Compound & Space group & System & Method & Remark & Result \\
\hline
gas-phase reaction SnCl$_{4}$ + PH$_{3}$ → Sn(PH$_{2}$)Cl$_{3}$ + HCl & - & - & r²SCAN-D4//ωB97X-D3(BJ) & - & reaction enthalpy ΔH$_{r}$ (298 K) 22.3 kJ/mol \\
molybdenum & Im-3m & ordered Al-for-Mo substitution (1 per 16 Mo sites), neutral Mo$_{15}$Al supercell, space group Pm-3m & r²SCAN & good to about 1 Å³ & volume change per Al atom relative to the pure host -1.3 Å3 \\